{"formula": "Hf32CuC28S8", "sg": "P3m1", "xc": "r²SCAN", "volumetric mass density [g/cm³]": 10.98, "signed distance to the hull of all other phases (positive above) [meV atom⁻¹]": 35, "atomization energy per atom [eV per atom]": 7.64, "N(EF) [per eV per atom]": 0.11}
{"formula": "CoPt", "sg": "No. 51", "xc": "r²SCAN", "volumetric mass density [g/cm³]": 15.79, "signed distance to the hull of all other phases (positive above) [meV atom⁻¹]": 6, "atomization energy per atom [eV per atom]": 5.34, "N(EF) [per eV per atom]": 0.66, "measured": "CoPt (P4/mmm): density 15.5 g/cm³"}
{"formula": "HfIn2SiTe", "sg": "No. 129", "xc": "r²SCAN+rVV10", "volumetric mass density [g/cm³]": 8.13, "signed distance to the hull of all other phases (positive above) [meV atom⁻¹]": 75, "atomization energy per atom [eV per atom]": 4.31, "N(EF) [per eV per atom]": 0.28}
{"formula": "TaCo", "sg": "No. 221", "xc": "r²SCAN", "volumetric mass density [g/cm³]": 13.75, "atomization energy per atom [eV per atom]": 6.55, "N(EF) [per eV per atom]": 0.279}
{"formula": "HfW2O8", "sg": "C2/c", "xc": "r²SCAN", "volumetric mass density [g/cm³]": 7.79, "signed distance to the hull of all other phases (positive above) [meV atom⁻¹]": 24, "atomization energy per atom [eV per atom]": 6.79}
{"formula": "NaBiTiO4", "sg": "P2/c", "xc": "r²SCAN+rVV10", "volumetric mass density [g/cm³]": 6.22, "signed distance to the hull of all other phases (positive above) [meV atom⁻¹]": 17, "atomization energy per atom [eV per atom]": 5.22}
{"formula": "Ba4Tb8Rh14Ir9", "sg": "No. 10", "xc": "r²SCAN", "volumetric mass density [g/cm³]": 12.35, "signed distance to the hull of all other phases (positive above) [meV atom⁻¹]": 29, "N(EF) [per eV per atom]": 0.66}
{"formula": "Sr2TiGeO6", "sg": "No. 123", "xc": "LDA", "volumetric mass density [g/cm³]": 5.88}
{"formula": "Al7O9", "sg": "No. 147", "xc": "r²SCAN", "volumetric mass density [g/cm³]": 3.65, "signed distance to the hull of all other phases (positive above) [meV atom⁻¹]": 124, "atomization energy per atom [eV per atom]": 6.15, "N(EF) [per eV per atom]": 0.01}
{"formula": "NaLi2TlP2O7", "sg": "No. 20", "xc": "r²SCAN+rVV10", "volumetric mass density [g/cm³]": 4.17, "signed distance to the hull of all other phases (positive above) [meV atom⁻¹]": 24, "atomization energy per atom [eV per atom]": 4.92}
{"formula": "KMgZrF7", "sg": "P21/c", "xc": "r²SCAN", "volumetric mass density [g/cm³]": 3.52, "signed distance to the hull of all other phases (positive above) [meV atom⁻¹]": 14, "atomization energy per atom [eV per atom]": 5.25}
{"formula": "HfGeO4", "sg": "I41/a", "xc": "r²SCAN", "volumetric mass density [g/cm³]": 8.44, "signed distance to the hull of all other phases (positive above) [meV atom⁻¹]": -18, "atomization energy per atom [eV per atom]": 6.43}
{"formula": "MgAl3C2N", "sg": "No. 194", "xc": "r²SCAN+rVV10", "volumetric mass density [g/cm³]": 3.10, "signed distance to the hull of all other phases (positive above) [meV atom⁻¹]": 72, "atomization energy per atom [eV per atom]": 5.30}
{"formula": "IrPtCu2Be4", "sg": "I4/mmm", "xc": "r²SCAN", "volumetric mass density [g/cm³]": 10.99, "signed distance to the hull of all other phases (positive above) [meV atom⁻¹]": 15, "atomization energy per atom [eV per atom]": 4.93, "N(EF) [per eV per atom]": 0.20}
{"formula": "MgHf2N3F", "sg": "No. 166", "xc": "r²SCAN+rVV10", "volumetric mass density [g/cm³]": 9.21, "signed distance to the hull of all other phases (positive above) [meV atom⁻¹]": 110, "atomization energy per atom [eV per atom]": 6.54}
{"formula": "Ti2GeSeS4", "sg": "No. 11", "xc": "r²SCAN", "volumetric mass density [g/cm³]": 3.64, "signed distance to the hull of all other phases (positive above) [meV atom⁻¹]": 8, "atomization energy per atom [eV per atom]": 4.61, "N(EF) [per eV per atom]": 0.40}
{"formula": "CaLaAlGeO6", "sg": "No. 146", "xc": "r²SCAN", "volumetric mass density [g/cm³]": 5.82, "signed distance to the hull of all other phases (positive above) [meV atom⁻¹]": 46, "atomization energy per atom [eV per atom]": 6.10}
{"formula": "La11AgAl6B60", "sg": "No. 123", "xc": "r²SCAN", "volumetric mass density [g/cm³]": 4.64, "signed distance to the hull of all other phases (positive above) [meV atom⁻¹]": 15, "atomization energy per atom [eV per atom]": 6.21, "N(EF) [per eV per atom]": 0.13}
{"formula": "B5AsP4", "sg": "No. 20", "xc": "r²SCAN+rVV10", "volumetric mass density [g/cm³]": 3.50, "signed distance to the hull of all other phases (positive above) [meV atom⁻¹]": 9, "atomization energy per atom [eV per atom]": 5.29}
{"formula": "Mn2SnN3", "sg": "No. 36", "xc": "r²SCAN", "volumetric mass density [g/cm³]": 5.74, "signed distance to the hull of all other phases (positive above) [meV atom⁻¹]": 189, "atomization energy per atom [eV per atom]": 4.22}
{"formula": "MgZn2AlN3", "sg": "R3m", "xc": "r²SCAN", "volumetric mass density [g/cm³]": 4.66, "signed distance to the hull of all other phases (positive above) [meV atom⁻¹]": 54, "atomization energy per atom [eV per atom]": 3.90}
{"formula": "ScZrMnAl3", "sg": "P63mc", "xc": "r²SCAN", "volumetric mass density [g/cm³]": 4.28, "signed distance to the hull of all other phases (positive above) [meV atom⁻¹]": 11, "atomization energy per atom [eV per atom]": 4.47, "N(EF) [per eV per atom]": 0.41}
{"formula": "Co2TlAs2", "sg": "I4/mmm", "xc": "r²SCAN", "volumetric mass density [g/cm³]": 8.19, "atomization energy per atom [eV per atom]": 3.54, "N(EF) [per eV per atom]": 0.56}
{"formula": "BaPa2O6", "sg": "Pnma", "xc": "r²SCAN", "volumetric mass density [g/cm³]": 7.39, "signed distance to the hull of all other phases (positive above) [meV atom⁻¹]": 38, "atomization energy per atom [eV per atom]": 7.29}